Calculations on Ta3SnS6 [P63/mcm] with DFT-PBE (remark: doubtful: it includes the strain energy of another functional's geometry) yield a ΔH_f of -1.04 eV atom⁻¹.
Calculations on TaNb₅As₃P₃ [Cm, no. 8] with DFT (r2SCAN) yield a ΔH_f of -0.93 eV atom⁻¹.
With revPBE, we obtain for the magnesium zinc titanium oxide MgZnTi₂O₆ [Cm, no. 8] (remark: doubtful: it includes the strain energy of another functional's geometry) a ΔH_f of -2.44 eV atom⁻¹.
With revTPSS, we obtain for CuIn [Imma] (remark: doubtful: it includes the strain energy of another functional's geometry) a ΔH_f of 0.11 eV atom⁻¹.